- the gas-phase dissociation RuO3F2 → RuO2F2 + O: ωB97M-V//ωB97X-D3(BJ) (remark: not checked against measurements; unsure, as CCSD(T) disagrees; spin-contaminated) energy required to break the bond at T = 0 K 1.44 eV
- reaction 3 Rh(acac)3(g) + 4 SiH4(g) → Rh3Si4(s) + 9 CH3CCH(g) + 9 CH2CO(g) + 7/2 H2(g) + 9 H2O(g), acac: acetylacetonate: rev-vdW-DF2 (remark: this method missed its lab check, putting depositions too far uphill) electronic contribution to the reaction energy 22.47 eV, ΔG at 200 °C with each gas at 1 bar 2.14 eV, ΔG at 300 °C with each gas at 1 bar -1.75 eV, ΔG at 400 °C with each gas at 1 bar -5.61 eV